Simulation summary

DFT (r2SCAN) predicts that SrY5S6 (C2/m) has an elastic constant (C44) of 74.1 GPa, an elastic constant (C55) of 74.9 GPa, an elastic constant (C66) of 52.8 GPa, an elastic constant (C15) of -31.1 GPa, an elastic constant (C25) of 32.0 GPa and an elastic constant (C35) of 0.1 GPa. r²SCAN+U predicts that Ce2NCl3 (Ibam) has an elastic constant (C11) of 72.6 GPa, an elastic constant (C12) of 35.2 GPa, an elastic constant (C13) of 19.4 GPa, an elastic constant (C22) of 86.6 GPa, an elastic constant (C23) of 32.2 GPa and an elastic constant (C33) of 107 GPa. DFT (r2SCAN) gives DyZn3 (Pnma) an elastic constant (C44) of 44.8 GPa, an elastic constant (C55) of 48.0 GPa and an elastic constant (C66) of 62.8 GPa. DFT (r2SCAN) predicts that Pb2Zn3(PO4)2(TeO3)2 (P21/c) has an elastic constant (C44) of 23.2 GPa, an elastic constant (C55) of 31.5 GPa, an elastic constant (C66) of 43.6 GPa, an elastic constant (C15) of 6.1 GPa, an elastic constant (C25) of 3.5 GPa and an elastic constant (C35) of 2.0 GPa. DFT (r2SCAN) gives Ti2NbRh2Al5 (P4/mbm) an elastic constant (C11) of 261 GPa, an elastic constant (C12) of 106 GPa, an elastic constant (C13) of 97.9 GPa, an elastic constant (C33) of 289 GPa, an elastic constant (C44) of 106 GPa and an elastic constant (C66) of 78.5 GPa. DFT (r2SCAN) predicts that La4MgZn5 (P4/mmm) has an elastic constant (C11) of 63.9 GPa, an elastic constant (C12) of 39.3 GPa, an elastic constant (C13) of 39.7 GPa, an elastic constant (C33) of 77.2 GPa, an elastic constant (C44) of 23.3 GPa and an elastic constant (C66) of 36.9 GPa. r²SCAN+U predicts that NbVO4 (C2221) (remark: elastically unstable) has an elastic constant (C44) of 31.3 GPa, an elastic constant (C55) of 29.9 GPa and an elastic constant (C66) of -8.6 GPa. r²SCAN+rVV10 predicts that Fr2Te (Fm-3m) has an elastic constant (C11) of 17.3 GPa, an elastic constant (C12) of 8.9 GPa and an elastic constant (C44) of 3.1 GPa.